Calculated properties

With r²SCAN, we obtain for a (11-20)-oriented MgCdS2 surface [P3m1] (film thickness 4.1 Å) a mean nearest-neighbour distance of 2.393 Å, a height difference between the highest and lowest nuclei in the film of 2.478 Å and a smallest interatomic separation of 2.365 Å.
Calculations on a (010)-oriented PdNiGeSi surface [Pmc2_1] (film thickness 17.8 Å) with PBEsol yield a mean nearest-neighbour distance of 2.349 Å, a height difference between the highest and lowest nuclei in the film of 16.53 Å and a smallest interatomic separation of 2.284 Å.